Computed values

When an As$_{i}$ center in wurtzite gallium nitride (q = +3, defect density 1×10²⁰ cm⁻³, without phonon-carrier scattering, orientational average) is calculated with r2SCAN + T-matrix and Boltzmann transport (remark: this method missed its lab check on dopants that give free carriers; the defect's scattering is probably a little low), the suppression of the phonon thermal conductivity at room temperature is 72 % and the Δ(1/κ) at room temperature is 11 m K/kW.